According to PBEsol, PdCuAuSn (space group Pmm2) (-2.4% biaxial strain in the (100) plane) has a DOS within ~0.2 eV of EF of 0.351 states/eV per atom, an energy relative to the unstrained structure of 10.20 meV per atom and an average in-plane stress (tensile positive) of -4.182 GPa.
At the LDA level, In₂BiF (space group P4/nmm, No. 129) (-2.4% biaxial strain in the (001) plane) shows a DOS within ~0.2 eV of EF of 0.258 states/eV per atom, an energy relative to the unstrained structure of 7.006 meV per atom and an average in-plane stress (tensile positive) of -1.955 GPa.
At the PBEsol level, MgPd5P (space group P4/mmm) (remark: doubtful) shows a DOS within ~0.2 eV of EF of 0.315 states/eV per atom.
According to PBEsol, TiMoCo₆ (space group P-6m2, No. 187) (-1.2% biaxial strain in the (0001) plane) has a DOS within ~0.2 eV of EF of 0.901 states/eV per atom, an energy relative to the unstrained structure of 5.611 meV per atom and an average in-plane stress (tensile positive) of -7.173 GPa.
At the PBE+D3(BJ) level, Au₃In₄Sn (space group P4mm, No. 99) shows a DOS within ~0.2 eV of EF of 0.428 states/eV per atom.
At the SCAN level, CuGaOTe (space group P3m1, No. 156) shows a DOS within ~0.2 eV of EF of 0.456 states/eV per atom and an average Fermi velocity of 4.646 10⁵ m/s.
According to PBEsol, Ti₂O₃ (space group R-3c, No. 167) (on the lattice of Fe2O3) (remark: doubtful) has a DOS within ~0.2 eV of EF of 0.322 states/eV per atom.
At the PBEsol level, Sc₃TiN₄ (space group Pm-3m, No. 221) (+3% uniaxial strain along [111], other dimensions held) shows a DOS within ~0.2 eV of EF of 0.166 states/eV per atom, an energy relative to the unstrained structure of 13.63 meV per atom and a σ_uniaxial (tensile > 0) of 13.56 GPa.
According to optB88-vdW, hcp Cu (space group P6₃/mmc, No. 194) has a DOS within ~0.2 eV of EF of 0.333 states/eV per atom and an average Fermi velocity of 10.06 10⁵ m/s.
According to PBE, a freestanding sheet of FeCoO₄ has a DOS within ~0.2 eV of EF of 0.581 states/eV per atom, a spin polarization P close to the Fermi level of -92.81 % and a largest atomic spin magnetic moment of 2.064 Bohr magnetons.
According to LDA, TiAl (space group P4/nmm, No. 129) has a DOS within ~0.2 eV of EF of 0.966 states/eV per atom and an average Fermi velocity of 2.478 10⁵ m/s.
According to PW91, CsLaTi₂S₆ (space group P-6m2, No. 187) (at 4.5 GPa) has a DOS within ~0.2 eV of EF of 0.286 states/eV per atom.